DFT results

We ran DFT (PBE) on GeSi14C in P3m1 ([11-20] axis strained by +1.6%, remaining dimensions unchanged) and found that its density of states within about 0.4 eV of the Fermi level is 0.068 states/eV per atom.
We ran r2SCAN meta-GGA on HfZrN in Pm (-0.75% biaxial strain in the (001) plane) and found that its density of states within about 0.4 eV of the Fermi level is 0.418 states/eV per atom, its energy relative to the unstrained cell is 0.673 meV/atom and its mean in-plane stress, positive in tension is -2.529 GPa.
When Ta3WSe8 in Imm2 is calculated with r2SCAN+rVV10 (remark: doubtful), the density of states within about 0.4 eV of the Fermi level is 0.528 states/eV per atom.
When Hf4ZrTa5Si6 in P3 is calculated with DFT (PBE), the density of states within about 0.4 eV of the Fermi level is 0.666 states/eV per atom.
When ZrSi5C3Ge3 in P3m1 is calculated with DFT (PBEsol) (remark: doubtful), the density of states within about 0.4 eV of the Fermi level is 0.359 states/eV per atom.
We ran DFT (PBEsol) on CoNi7Al8 in Pmmm (under biaxial strain of -0.5% in the (001) plane) and found that its density of states within about 0.4 eV of the Fermi level is 0.474 states/eV per atom, its spin polarisation near the Fermi level is -1.81 % and its largest spin moment on one atom is 0.397 μB.
We ran DFT (PBEsol) on Ta3V7Ge6 in P-62m and found that its density of states within about 0.4 eV of the Fermi level is 0.739 states/eV per atom.
We ran PBE+D3(BJ) on TaW3Se8 in Pmm2 (under biaxial strain of +1.5% in the (010) plane) (remark: doubtful) and found that its density of states within about 0.4 eV of the Fermi level is 0.253 states/eV per atom.
We ran GFN1-xTB (tight binding) on Si6C in R3m (-0.75% uniaxial deformation along [11-20]) and found that its density of states within about 0.4 eV of the Fermi level is 0.084 states/eV per atom, its energy relative to the unstrained cell is -0.166 meV/atom and its uniaxial stress, positive in tension is 0.186 GPa.
When Ta2Mo2SeTe7 in P3m1 is calculated with r2SCAN meta-GGA, the density of states within about 0.4 eV of the Fermi level is 0.416 states/eV per atom.
We ran DFT-LDA on LuVIn in Fmm2 (under biaxial strain of +1.5% in the (010) plane) and found that its density of states within about 0.4 eV of the Fermi level is 0.891 states/eV per atom and its largest spin moment on one atom is 1.769 μB.
When Ge4S5TeSe2 in Cm is calculated with r2SCAN meta-GGA, the density of states within about 0.4 eV of the Fermi level is 0.227 states/eV per atom.
We ran DFT (PBEsol) on Pd2TeSe3 in P21 (under biaxial strain of +0.8% in the (010) plane) and found that its density of states within about 0.4 eV of the Fermi level is 0.562 states/eV per atom, its energy relative to the unstrained cell is 0.828 meV/atom and its mean in-plane stress, positive in tension is 0.762 GPa.
When W3VO8 in Cmmm is calculated with vdW-DF-C09 (remark: doubtful), the density of states within about 0.4 eV of the Fermi level is 0.442 states/eV per atom.
When TiRuO4 in P21/c (under biaxial strain of +3% in the (010) plane) is calculated with r2SCAN meta-GGA, the density of states within about 0.4 eV of the Fermi level is 0.373 states/eV per atom, the spin polarisation near the Fermi level is -78.18 % and the largest spin moment on one atom is 1.145 μB.
We ran DFT (PBE) on Pt7NiGe4Si4 in Pm (+1.5% biaxial strain parallel to (001), zero out-of-plane strain) and found that its density of states within about 0.4 eV of the Fermi level is 0.299 states/eV per atom, its energy relative to the unstrained cell is 6.899 meV/atom and its mean in-plane stress, positive in tension is 4.649 GPa.